First-principles data

bcc Fe, (111) facet, 7.2-Å-thick slab | PBEsol (remark: doubtful) | electronic density of states near the Fermi level (within about 0.2 eV): 1.203 states/eV per atom
Nb$_2$AsP (Imm2, no. 44) | LDA | electronic density of states near the Fermi level (within about 0.2 eV): 0.171 states/eV per atom
LiZn, (111) film, about 14 Å thick | PBE | electronic density of states near the Fermi level (within about 0.2 eV): 0.392 states/eV per atom
bcc Ta, (001) facet, 6.6-Å-thick slab | revPBE+SOC | electronic density of states near the Fermi level (within about 0.2 eV): 1.401 states/eV per atom
Mn$_2$SiGe (P2$_1$, no. 4) | r2SCAN | electronic density of states near the Fermi level (within about 0.2 eV): 0.298 states/eV per atom | electron spin polarization in an energy window around E$_F$: -47.17 % | maximum spin magnetic moment on a single atom: 2.286 Bohr magnetons
Ca$_2$CuO$_2$Cl$_2$ (I4/mmm, no. 139), (100) facet, 9.6-Å-thick slab | PBEsol | electronic density of states near the Fermi level (within about 0.2 eV): 0.180 states/eV per atom
Zr$_3$Ga$_2$ (P4/mbm, no. 127), (100) facet, 3.6-Å-thick slab | PBEsol | electronic density of states near the Fermi level (within about 0.2 eV): 1.563 states/eV per atom
ThCr2Si2-type ScCo$_2$Si$_2$, (100) facet, 5.6-Å-thick slab | PBE | electronic density of states near the Fermi level (within about 0.2 eV): 0.754 states/eV per atom
Mg5Pb (P-62m) | LDA (remark: doubtful) | electronic density of states near the Fermi level (within about 0.2 eV): 0.404 states/eV per atom
Ti$_2$SiGe (C2/m, no. 12), (100) facet, 6.5-Å-thick slab | PBEsol | electronic density of states near the Fermi level (within about 0.2 eV): 0.671 states/eV per atom
HfZrTi$_2$N$_4$ (R$\bar{3}$m, no. 166) | PBEsol | electronic density of states near the Fermi level (within about 0.2 eV): 0.383 states/eV per atom
WMo (Cmmm, no. 65) | vdW-DF-cx | electronic density of states near the Fermi level (within about 0.2 eV): 0.544 states/eV per atom | mean Fermi velocity ⟨v$_F$⟩: 7.624 10⁵ m/s
Ta$_2$BP (R$\bar{3}$m, no. 166), (11$\bar{2}$0) facet, 5.0-Å-thick slab | r2SCAN+rVV10 | electronic density of states near the Fermi level (within about 0.2 eV): 0.526 states/eV per atom
CdI2-type FeBr$_2$, free-standing 2D crystal, 1 monolayer | r2SCAN | electronic density of states near the Fermi level (within about 0.2 eV): 0.816 states/eV per atom | electron spin polarization in an energy window around E$_F$: -100 % | maximum spin magnetic moment on a single atom: 3.578 Bohr magnetons
Ni$_2$Ge (P6$_3$/mmc, no. 194), (11$\bar{2}$0) facet, 7.9-Å-thick slab | LDA | electronic density of states near the Fermi level (within about 0.2 eV): 0.670 states/eV per atom
TaCo$_2$Cu (P3m1, no. 156), (11$\bar{2}$0) facet, 8.0-Å-thick slab | PBEsol | electronic density of states near the Fermi level (within about 0.2 eV): 1.166 states/eV per atom | electron spin polarization in an energy window around E$_F$: -29.11 % | maximum spin magnetic moment on a single atom: 1.573 Bohr magnetons